When Cu<sub>2</sub>HgSiTeS<sub>3</sub> (space group Cm, #8) is calculated with r²SCAN, the r.m.s. amplitude of vibration of sulfur parallel to the b axis at 298 K is 0.102 Å. When the 193Ir Mössbauer spectrum of Pr<sub>3</sub>Ir<sub>4</sub>Ge<sub>13</sub> (space group Pm-3n, #223) is calculated with r²SCAN, the Ir isomer shift δ (vs. Ir metal) is -0.15 mm/s, the Mössbauer quadrupole splitting of iridium is 1.47 mm/s, the electric field gradient V<sub>zz</sub> at Ir is 9.52 ×10²¹ V/m² and the EFG asymmetry (Ir) is 0.00. We ran r²SCAN on TaNiPtCu (space group I-4m2, #119) and found that its Cu quadrupolar coupling magnitude is 0.263 MHz and its highest-frequency Cu NQR line is 0.131 MHz. We ran r²SCAN on Pd<sub>5</sub>Au (space group C2/m, #12) and found that its spin-wave stiffness constant D is 687 meV Å² and its exchange stiffness is 5.1 pJ/m. We ran r²SCAN on Ba<sub>5</sub>SrAg<sub>2</sub> (space group Immm, #71) and found that its spin polarization of the current is 16 %. When YPtSn3 (space group I4mm) is calculated with r²SCAN, the electric field gradient V<sub>zz</sub> at Pt is -9.27 ×10²¹ V/m² and the EFG asymmetry (Pt) is 0.00. When Ni<sub>14</sub>RhAu (space group Amm2, #38) is calculated with r²SCAN, the EFG asymmetry (Rh) is 0.86, the electric field gradient V<sub>zz</sub> at Au is -8.81 ×10²¹ V/m², the EFG asymmetry (Au) is 0.43, the Au quadrupolar coupling magnitude is 116 MHz and the highest-frequency Au NQR line is 60.0 MHz. When interstitial As in bixbyite In2O3 (space group Ia-3) (in the growth that favours it most) is calculated with r2SCAN with HSE06 band edges, the defect formation energy at the valence band maximum (q = +2) is -0.80 eV and the defect formation energy at the valence band maximum (q = +1) is 1.69 eV. We ran r²SCAN on Sr<sub>3</sub>Ru<sub>2</sub>O<sub>9</sub> (space group P-1, #2) and found that its electron effective mass along [100] is 7.5 m₀ and its electron effective mass at 9° from the b axis is 12 m₀. When electrons in Ca4Nb2O9 (space group P21/c) is calculated with HSE06 + SOC, the maximum PF/τ at 900 K is 23 ×10¹⁰ W/(m K² s). When electron transport in Nb<sub>3</sub>Ru<sub>5</sub>B<sub>2</sub> (space group P4/mbm, #127) is calculated with r2SCAN + SOC (remark: The undoped crystal's own electrons and holes change the coefficient by 10 μV/K or more up to 10²¹ per cm³ at 300 K, up to 10²¹ at 600 K and up to 10²¹ at 900 K, and the second set's often at heavier doping and lower temperature too. Those values, of which some even have their sign reversed, hang on the overlap, and on giving electrons and holes the same relaxation time. r2SCAN can close a real gap), the maximum PF/τ at 900 K is 0.010 ×10¹⁰ W/(m K² s). When MnCu<sub>4</sub>Au (space group Cmmm, #65) is calculated with r²SCAN, the electric field gradient V<sub>zz</sub> at Au is 2.65 ×10²¹ V/m² and the EFG asymmetry (Au) is 0.58. When Ge on B's site in Pb6B10O21 (space group P-1) (site 2i at 0.44 0.57 0.8, in the growth that favours it most) is calculated with r2SCAN with HSE06 band edges, the defect formation energy at the valence band maximum (q = +1) is -1.22 eV. We ran r²SCAN on the 197Au Mössbauer spectrum of AuScAs2O7 (space group C2) and found that its Mössbauer quadrupole splitting of gold is -2.63 mm/s, its electric field gradient V<sub>zz</sub> at Au is -24.7 ×10²¹ V/m² and its EFG asymmetry (Au) is 0.17. When a neutral Zn vacancy in LiZn(CO3)(OH) (space group Pmn21) (Zn-rich) is calculated with r²SCAN (remark: ends as Li on Zn's site, 4.8 Å from a vacancy of Li), the E<sub>f</sub> is 6.41 eV. We ran r2SCAN + SOC on Mo<sub>3</sub>CrRh<sub>4</sub> (space group I4/mmm, #139) and found that its orbital moment μ<sub>L</sub> of Cr for spins parallel to the c axis is -0.011 Bohr magnetons and its orbital moment μ<sub>L</sub> of Cr with magnetisation parallel to [110] is -0.001 Bohr magnetons. We ran r2SCAN + SOC on Cr<sub>2</sub>Se<sub>3</sub> (space group R-3c, #167) and found that its orbital moment μ<sub>L</sub> of Cr for spins parallel to the c axis is -0.003 Bohr magnetons, its orbital moment μ<sub>L</sub> of Se for spins parallel to the c axis is 0.008 Bohr magnetons, its orbital magnetic moment of chromium with spins along the a axis is -0.001 Bohr magnetons and its orbital magnetic moment of selenium with spins along the a axis is 0.007 Bohr magnetons. We ran r2SCAN+rVV10 with HSE06 band edges on a vertical Bi<sub>2</sub>Te<sub>3</sub>/ZrS<sub>2</sub> heterostructure of monolayers (remark: this method failed a lab check: barrier for holes) and found that its ΔE<sub>v</sub> (bottom layer relative to the top layer) is -1.302 eV. We ran r2SCAN + SOC on MnCoSi2 (space group P4/mmm) and found that its orbital magnetic moment of cobalt with spins along the a axis is 0.012 Bohr magnetons. We ran r²SCAN on V<sub>8</sub>GaC<sub>4</sub> (space group C2/m, #12) and found that its lowest volume plasmon energy E<sub>p</sub> is 17.19 eV and its energy width ΔE of the hyperbolic window is 0.00 eV. We ran r²SCAN on K<sub>2</sub>CdP<sub>2</sub>O<sub>7</sub> (space group C2/c, #15) (T/K = 300) and found that its lattice contribution to the thermal conductivity is 1.5 W/mK, its lattice thermal conductivity κ<sub>l</sub> in the absence of isotopic disorder is 1.5 W/mK, its lattice thermal conductivity at a grain size of 100 nm is 1.3 W/mK, its lattice thermal diffusivity is 0.70 mm²/s and its heat-capacity-weighted relative anharmonic linewidth (% of phonon frequency) is 3.3. We ran r2SCAN+rVV10 with HSE06 band edges on an O vacancy defect (v<sub>O</sub>) in laurionite-type Ba(OH)I (in the growth environment that most promotes this defect) and found that its defect formation energy at the valence band maximum (q = +1) is 0.52 eV. When Mn<sub>2</sub>CoAl (space group P4mm, #99) is calculated with r²SCAN, the bulk modulus B is 92.3 GPa. When the 197Au Mössbauer spectrum of La2Pt3AuZn4 (space group P-4m2) is calculated with r²SCAN, the Mössbauer quadrupole splitting of gold is 1.30 mm/s, the electric field gradient V<sub>zz</sub> at Au is 12.2 ×10²¹ V/m² and the EFG asymmetry (Au) is 0.00. When electron transport in Cu<sub>2</sub>ZrTe<sub>2</sub>Se (space group C2/m, #12) is calculated with r2SCAN + SOC (remark: The undoped crystal's own electrons and holes change the coefficient by 10 μV/K or more up to 10¹⁸ per cm³ at 300 K, up to 10¹⁹ at 600 K and up to 10²⁰ at 900 K, and the second set's often at heavier doping and lower temperature too. Those values, of which some even have their sign reversed, hang on the gap, and on giving electrons and holes the same relaxation time. r2SCAN usually makes a gap too narrow. HSE06 gives these bands a gap of 0.60 eV), the S at carrier concentration 1e+19 cm⁻³ and T = 900 K is 4 μV K⁻¹. We ran r2SCAN + SOC on Mn<sub>2</sub>Co (space group Cmcm, #63) and found that its orbital magnetic moment of cobalt with spins along the a axis is 0.050 Bohr magnetons and its orbital moment μ<sub>L</sub> of Co for spins parallel to the c axis is 0.050 Bohr magnetons. We ran r2SCAN + SOC on FeRu<sub>2</sub>Ir<sub>9</sub> (space group P4/mmm, #123) and found that its orbital moment μ<sub>L</sub> of Ru for spins parallel to the c axis is 0.007 Bohr magnetons. When Zr<sub>3</sub>Fe<sub>2</sub>Co (space group P4/mmm, #123) is calculated with r2SCAN + SOC, the orbital moment μ<sub>L</sub> of Fe for spins parallel to the c axis is 0.038 Bohr magnetons and the orbital magnetic moment of iron with spins along the a axis is 0.040 Bohr magnetons. When Nb on Hf's site in Hf2N2S (space group P-3m1) is calculated with r2SCAN with HSE06 band edges, the donor ionization energy (1+/0) is 0.01 eV. We ran r2SCAN + SOC on VIrPtZn (space group P4mm) and found that its orbital moment μ<sub>L</sub> of Ir for spins parallel to the c axis is 0.006 Bohr magnetons, its orbital magnetic moment of vanadium with spins along the a axis is 0.028 Bohr magnetons and its orbital magnetic moment of iridium with spins along the a axis is 0.031 Bohr magnetons. When Cr substituting for As (Cr<sub>As</sub>) in AuAsO<sub>4</sub> (space group C2/c, #15) (equilibrated with the crystal's decomposition phases) is calculated with r2SCAN with HSE06 band edges, the energy of defect formation with the Fermi level at the gap centre is 0.82 eV. When InCr<sub>5</sub>Se<sub>8</sub> (space group F-43m, #216) is calculated with r²SCAN, the spin polarization P at the Fermi energy is 93 %.